When IrGe2 (space group Pnnm) is calculated with r²SCAN, the density of states within about 0.4 eV of the Fermi level is 0.387 states/eV per atom.
We ran r²SCAN on ScBiS (space group P4/nmm) (remark: without LO-TO splitting) and found that its top optical phonon is 312 cm⁻¹.
When InAlS3 (space group R3c) is calculated with B3LYP, the computed band gap is 2.9 eV.
We ran HISS on NaAgAu2Se2 (space group C2/m) and found that its computed band gap is 2.2 eV.
We ran r²SCAN on Tl2HfCl2Br4 (space group C2/m) (remark: without LO-TO splitting) and found that its top optical phonon is 298 cm⁻¹.
When Ni5Au (space group P4/mmm) is calculated with r²SCAN, the density is 11.51 g/cm³, the mean distance to the nearest neighbour is 2.460 Å, the lattice constant a is 2.611 Å, the lattice constant c is 10.38 Å and the mean distance from the Au site to its 12 nearest neighbours is 2.687 Å.
We ran GGA-PBEsol on TiAg4Al (space group Cmmm) and found that its volume is 16 Å³ per atom.
We ran BLYP on NaRuF6 (space group R-3) and found that its net moment is 0.4 μB per atom.
We ran GGA-PBEsol on BaSrCu4 (space group P6/mmm) and found that its lowest optical phonon at the zone centre (negative if imaginary) is 71.63 cm⁻¹, its resistivity from phonons at 300 K (in the basal plane) is 12.04 μΩ cm, its resistivity from phonons at 300 K (along c) is 26.59 μΩ cm, its electron-phonon coupling constant λ is 0.246 and its electrons' mean free path at 300 K is 12.70 nm.
When IrNiGe (space group P4/nmm) is calculated with r²SCAN, the volume is 13 Å³ per atom.
When Lu6WS12 (space group R-3) is calculated with HSE, the computed smallest direct gap is 1.349 eV.
When MgMn2Hg2Te5 (space group Imm2) is calculated with HSE (remark: not the ground state), the computed band gap is 1.1 eV.